the reaction NBN* → BN* + N* on Rh(111)
functional: RPBE//rev-vdW-DF2
energy barrier for the surface reaction from the adsorbed initial state: 0.98 eV

an isolated pair of neutral Cd and In atoms, lowest electronic state found, positive if the In end is positive
functional: scalar-relativistic r2SCAN
μ at 1.4 Å separation: 0.04 D
μ at 1.5 Å separation: -0.07 D
μ at 1.6 Å separation: 0.04 D
μ at 1.8 Å separation: -0.17 D
μ at 2 Å separation: -0.31 D
μ at 2.2 Å separation: -0.40 D

bare (100) face of MgO, O atom (bonded to H and C, and to Mg of the surface; donating an H bond to O) of intact adsorbed EtOH, 0.71 nm⁻² coverage
functional: r2SCAN ΔSCF on r2SCAN+rVV10 geometries
E<sub>B</sub>(O 1s) (adsorbate-free surface E<sub>vac</sub> = 0, calibrated to one experimental line): 537.32 eV
O 1s relative binding energy (substrate line set to zero): 3.45 eV
initial-state contribution to the O 1s core-level shift relative to the substrate peak: 2.53 eV
core-hole screening contribution to the O 1s BE shift relative to the substrate signal: 0.92 eV

amorphous InGaZnO4 of low density (5.24 g/cm³), Ga atom (bonded to 4 O; 3.71 Å from the defect) at interstitial H (charge -1; as H on metal; nearest metals In at 1.7 Å, Ga at 2.7 Å, Zn at 3.0 Å, Zn at 3.3 Å and Ga at 3.5 Å)
functional: r2SCAN meta-GGA
remark: such values missed their lab check; a learned potential made the glass; usually not the lowest form at this charge
C_Q(⁷¹Ga): -12.8 MHz
quadrupolar asymmetry: 0.78

beta-Si<sub>3</sub>N<sub>4</sub> (P6<sub>3</sub>/m), silicon–nitrogen divacancy (VSi–VN), charge -1, on the N site with 3 Si at 1.73 Å and the N site with 3 Si at 1.73 to 1.74 Å, atom: N with 1 N at 1.52 Å and 2 Si at 1.72 to 1.76 Å, part of the defect
functional: PBEsol ΔSCF on r2SCAN geometries
remark: such values missed their lab check
N 1s binding energy minus its site-averaged value in the defect-free lattice: 0.55 eV

gas-phase reaction SiMe3(vinyl) → SiHMe3 + C2H2
functional: PBE0-D3(BJ)
remark: not checked against measurements
Δ‡H at 298 K (one step): 360.7 kJ/mol
one-step entropy change on activation at 298 K and 1 bar: 7 J/(mol K)

SiCl<sub>3</sub>OC(CH<sub>3</sub>)(CHC(CH<sub>3</sub>)(O))* → SiCl<sub>2</sub>OC(CH<sub>3</sub>)(CHC(CH<sub>3</sub>)(O))* + Cl* on Ni/Si-terminated NiSi(111)
functional: r2SCAN+rVV10//rev-vdW-DF2
remark: not checked against measurements; a lower, chelated state may have been missed; the surface itself rearranges
reaction energy with each species adsorbed separately: -1.87 eV

a-In–Ga–Zn–O with cation ratio In:Ga:Zn = 2:1:2, O atom (bonded to 2 In and 2 Zn; 3.79 Å from the defect) at interstitial H (charge +1; as a hydroxyl; nearest metals Ga at 2.3 Å, Zn at 2.4 Å, Ga at 2.5 Å, Ga at 2.9 Å and In at 3.3 Å)
functional: HSE06 on r2SCAN geometries
remark: such values missed their lab check; a learned potential made the glass; includes a lasting rearrangement of the glass
¹⁷O quadrupolar coupling constant C_Q: -2.56 MHz

HfO<sub>2</sub>:La (Pca2₁, 6.25% cation-site substitution, 1.56% of O sites vacant for charge balance), film orientation (111), +2% biaxial strain, Hf<sub>30</sub>La<sub>2</sub>O<sub>63</sub> simulation cell, one quasi-random structure
functional: DFT-LDA
remark: not checked against measurements
calculated VBM–CBM gap (counting any defect levels): 3.53 eV

the aqueous cleavage of the Si-O bond of Si(OSiH3)(OH)F-OSiH3 (a cluster model of SiO2) by HF, 3 further explicit waters, etchant at 1 mol/L, associative path
functional: LC-ωPBE-D3(BJ)/SMD//B3LYP-D4
remark: this method missed its lab check; the change with temperature is unreliable
log10 of the pseudo-first-order Eyring rate constant per bond in s⁻¹ at 80 °C and 1 mol/L etchant: 4.1

silicon (100) surface in the 2×1 reconstruction with one chlorine atom at each end of every dimer, etch step (*Si)2(*SiCl)Si• + CH2F2(g) → (*Si)2(*SiCl)SiF + CH2F(g) (the dangling bond taking F from CH2F2), 1.18 nm² surface cell
functional: r2SCAN+rVV10
zero-point contribution to the activation barrier measured from the adsorbed reactant: -0.07 eV
ΔE<sub>ZPE</sub> of the transition state vs. separated reactants: -0.05 eV
zero-point contribution to the adsorption energy of the reactant: 0.02 eV
zero-point energy correction to the reaction energy from separated reactants to separated products: -0.15 eV

pseudomorphic Pt overlayer on V(100)
functional: GGA-PBEsol
remark: the same calculation in r2SCAN+rVV10 missed its lab check on wetting
formation energy per atom of monolayer 1 relative to the unstrained bulk metal (negative = wetting): -1.43 eV
layer 2 addition energy per atom, relative to the equilibrium bulk metal: 0.32 eV
layer 3 addition energy per atom, relative to the equilibrium bulk metal: 0.18 eV
first-monolayer wetting energy per unit area relative to the bulk metal (negative = wetting): -2.61 J/m^2
energy of the substrate-capped first monolayer relative to the uncapped overlayer, per film atom: 0.79 eV

hydrogenated amorphous SiCN with 21 atomic percent hydrogen (simulated as Si<sub>46</sub>N<sub>32</sub>C<sub>26</sub>H<sub>28</sub>), reaction Si-C + H2O → Si-OH + H-C of one molecule with one Si-C bond, pre-reactive complex, single site picked for low TS energy, d(Si–C) = 1.92 Å, attacked Si coordination 2 N + 2 C, leaving C coordination 1 H + 3 Si, angles to the bond at C = 84°, 111°, 113°
functional: r2SCAN+rVV10
remark: the glass is a bond-switching model
internuclear distance r between the attacked silicon and the leaving carbon: 1.98 Å
Si(attacked)–O(molecule) distance: 1.87 Å
distance d(O–H) between the molecule's O and the H being transferred: 1.05 Å
separation between the departing carbon and the hydrogen being transferred: 2.63 Å

the gas-phase dissociation InCl2(dmae)⁻ → InCl2⁻ + dmae, dmae: 2-dimethylaminoethoxo
functional: ωB97M-V//ωB97X-D3(BJ)
remark: not checked against measurements
energy of dissociation at 0 K: 1.94 eV

reactant complex of the gas-phase abstraction Pt(MeCp)(CH3)3 + NH2 → Pt(cyclo[C(CH2)CHCHCHCH])(CH3)3 + NH3, in the doublet electronic state
functional: ωB97M-V//ωB97X-D3(BJ)
remark: not checked against measurements
298 K enthalpy referenced to the isolated reactants: -11.5 kJ/mol

β-Ga<sub>2</sub>O<sub>3</sub> (010), clean surface, top Ga atom (originally bonded to 3 O) carrying 3 Me2amd (the surface has 3 H on its O atoms; Me2amd = N,N'-dimethylacetamidinate), 1.37 nm² surface cell
functional: r2SCAN+rVV10
remark: a state may be metastable; crowded by its periodic images; the surface is metastable, as it has a lower form
net Bader charge on the Ga atom: 1.87 e
sum of the Bader charges of the ligands: -1.59 e
outward shift of the Ga atom: 1.75 Å
shortest gallium–surface bond length: 1.85 Å
number of unbroken bonds between the Ga atom and the surface: 2

orthorhombic YSi (Cmcm), V_Y-V_Si divacancy
functional: RPBE + transition-state theory with r2SCAN vibrations
remark: the same calculation in r2SCAN missed its lab check on diffusion in compounds; a lower path may exist
log10 of the defect diffusion coefficient along the c axis in cm²/s at 300 °C: -13.8

cassiterite (SnO<sub>2</sub>), pair made of an In-for-Sn substitution and a F-for-O substitution (InSn–FO), net charge 0 e
functional: r2SCAN meta-GGA
mean Bader charge per atom for 3 O atoms lying 3.2 Å from the defect center: -1.29 e
mean Bader charge per atom for 2 O atoms lying 3.8 Å from the defect center: -1.28 e
Q_O (Bader, single atom at r = 4.0 Å from the defect centre): -1.28 e
Q_Sn (Bader, single atom at r = 4.1 Å from the defect centre): 2.58 e

bare (110) face of NiAl, C atom (bonded to 3 H and N; one of 3 alike) of intact adsorbed NMe3, 1.08 nm⁻² coverage
functional: r2SCAN+rVV10
distance from C to its nearest bonded H neighbour: 1.09 Å
distance from C to its farthest bonded H neighbor: 1.10 Å
C–N bond length: 1.48 Å
perpendicular height above the outermost heavy atom of the adsorbate-free substrate: 3.0 Å

sinoite (Si<sub>2</sub>ON<sub>2</sub>), Pb-for-Si substitution (PbSi)
functional: r2SCAN meta-GGA
Q<sub>Bader</sub>(Pb), q = 0: 1.91 e
Q<sub>Bader</sub>(Pb), q = -2: 1.21 e
Q<sub>Bader</sub>(Pb), q = -4: 0.71 e

aqueous equilibrium C6H20N4²⁺ ⇌ C6H19N4⁺ + H⁺, ligand, in any protonation state: triethylenetetramine
functional: PBE0-D3(BJ)/SMD//B3LYP-D4 with no outer waters and a literature proton hydration energy
remark: the same calculation in ωB97M-V/SMD missed its lab check; the method's mean absolute error on like measurements is 3.8 log units
pKa value at 25 °C: 9.6

*RuF5 + *B → *RuF4 + *BF on Ru(0001)
functional: RPBE//rev-vdW-DF2
remark: this method puts whole depositions too far uphill
reaction energy with each species adsorbed separately: -1.75 eV

bare (100) face of TiN, MoCl5 adsorbed on a full inhibitor layer of benzotriazole (bound by benzotriazole → C6H4N3* + ½ H2; 5.0 per nm²), less one molecule per cell,, 10 Pa gas pressure, 1.78 nm² cell
functional: transition-state theory on optB88-vdW//r2SCAN+rVV10
remark: not checked against measurements; it binds more strongly between the inhibitors; its electronic state is in doubt; the adsorbed precursor is ionized, so this holds only at about one per cell; with estimated vibrations
log10 of the equilibrium site occupancy (fraction of sites) by the intact molecule at 400 °C, neglecting reactions: -5.4

reaction CCl<sub>2</sub>BrI(g) → CClBrI(g) + Cl(g)
functional: r2SCAN-D4//ωB97X-D3(BJ)
remark: not checked against measurements
dissociation energy at 0 K: 2.68 eV

unsupported (100) nanosheet comprising 2 cationic layers of orthorhombic Pca21-Hf<sub>0.5</sub>Zr<sub>0.5</sub>O<sub>2</sub>, polar c axis, alternating Hf and Zr planes, relaxed in-plane lattice parameters, as-cut areas used, clean surfaces labeled by the as-cut polarization
functional: HSE06 on r2SCAN+rVV10 geometries
remark: not checked against measurements; the film left that phase as it relaxed, and what it became depends on the search; the k-mesh can miss a band edge
surface ionization energy at the positive end of the polarization: 9.44 eV
ionization potential (IP) of the negative polar face: 9.44 eV
electron affinity (positive polarization face): 2.97 eV
E<sub>ea</sub> (negatively polarised face): 2.97 eV
calculated VBM–CBM gap (counting any surface states): 6.47 eV

the reaction N(CH3)2* + N2H4* → HN(CH3)2* + NH2NH* on N-terminated ε-TaN(10-11)
functional: harmonic transition-state theory on optB88-vdW//rev-vdW-DF2
remark: the same calculation in rev-vdW-DF2 missed its lab check on barriers
log10(k<sub>f</sub>/s⁻¹) at 200 °C, per site at unit coverages: 9.9
log10(k<sub>f</sub>/s⁻¹) at 300 °C, per site at unit coverages: 10.3
log10(k<sub>f</sub>/s⁻¹) at 400 °C, per site at unit coverages: 10.7
300 °C reverse rate constant per site at unit coverages, log10(k/s⁻¹): 5.5

polar orthorhombic (Pca21) ZrO2 with Y on 6.25% of the cation sites and compensating vacancies on 1.56% of the O sites, with the dopants filling adjacent cation planes in turn, normal to the polar phase's c axis, stress-free, Zr30Y2O63 cell
functional: r2SCAN meta-GGA
orientationally averaged static dielectric constant, clamped cell: 28.9
average ion-clamped dielectric constant ε<sub>∞</sub>: 4.95
static dielectric constant along the long a axis at fixed strain: 22.1
clamped static relative permittivity along b: 30.0
static relative permittivity ε<sub>r</sub> along the polar c-axis at constant strain: 34.7

Al at an Ir site in a-Ir<sub>45</sub>Ta<sub>55</sub>, avg. over sites
functional: RPBE on r2SCAN geometries
remark: not checked against measurements; a learned potential made the glass; only 2 sites gave a value
substitutional formation energy referenced to bulk Al and bulk Ir: 0.09 eV

amorphous In<sub>2</sub>O<sub>3</sub> (a-In<sub>2</sub>O<sub>3</sub>), O atom (bonded to 4 In; 3.95 Å from the defect) at an O vacancy holding one H (charge +1; as H on metal; the missing O was bonded to 4 In; nearest metals In at 2.0 Å, In at 2.5 Å, In at 2.6 Å, In at 3.0 Å and In at 3.7 Å)
functional: LAK on r2SCAN geometries
remark: such values missed their lab check; a learned potential made the glass; the sign means little, as η is near 1
¹⁷O quadrupolar coupling constant C_Q: 1.81 MHz

tungsten–bismuth neutral-atom pair in isolation, most stable electronic state found within the spin-unrestricted approach
functional: scalar-relativistic r2SCAN
expectation value of S² at a separation of 1 Å: 0.75
expectation value of S² at a separation of 1.1 Å: 0.75
expectation value of S² at a separation of 1.2 Å: 0.75
expectation value of S² at a separation of 1.3 Å: 0.78
expectation value of S² at a separation of 1.4 Å: 0.82
expectation value of S² at a separation of 1.5 Å: 0.94

substrate-free HfO<sub>2</sub> film 6 cation layers thick, cut parallel to the (010) plane of the monoclinic P21/c crystal, 26 Å² surface cell, 1 × (one O swapped for 2 Cl) on each of the top and bottom faces
functional: one-shot HSE06 on r2SCAN+rVV10 orbitals and geometries
remark: this method missed its lab check; the k-mesh can miss a band edge
IE from the bulk valence band edge (two-face mean): 9.34 eV

Ba-doped Sr<sub>2</sub>TiO<sub>4</sub> (Ruddlesden-Popper phase, 4 Sr replaced per 4 formula units), lowest arrangement found, stress-free, space group P4/nmm, the ideal Ruddlesden-Popper cell's axes a ≤ b, single domain at 0 K and fixed strain
functional: r2SCAN+rVV10 with PBEsol's Born charges and ε∞
remark: this method missed its lab check
large-signal ε<sub>r</sub> (E ∥ b, ±1 MV/cm): 110
b-axis polarisation at 1 MV/cm relative to zero field: 9.67 μC/cm²
energy storage density at 1 MV/cm along b: 4.02 J/cm³